Simulation summary

Y_Hf in the TiN(001)/m-HfO2(010)/TiN(001) stack with 3.7 excess O per nm², 2.8 Å from the electrode's outer plane at interface 1, at a site bonded to 6 O, 9.4×10¹³ per cm² | DFT-PBEsol (remark: one site in one model) | ΔN_Bader of the electrode due to the defect (positive for electrons gained): -0.25 | charge state of the Y atom by Bader charge partitioning: 2.17 e
F interstitial in an a-HfO2/a-SiO2 stack sandwiched between TiN(001) electrodes, with an excess of 1.7 O atoms per nm², 2.0 Å from the electrode's outer plane at interface 2 (with the amorphous SiO2), 8.6×10¹³ per cm² | DFT-PBEsol (remark: one site in one model) | ΔN_Bader of the electrode due to the defect (positive for electrons gained): -0.50 | charge state of the F atom by Bader charge partitioning: -0.63 e
Mg in place of Hf in a stack of (010) monoclinic HfO2 between (110) Mo electrodes, 2.8 Å from the electrode's outer plane at interface 1, at a site bonded to 1 Mo + 5 O, 9.4×10¹³ per cm² | DFT-PBEsol (remark: one site in one model; includes another atom's leaving its site) | ΔN_Bader of the electrode due to the defect (positive for electrons gained): -0.62 | charge state of the Mg atom by Bader charge partitioning: 1.69 e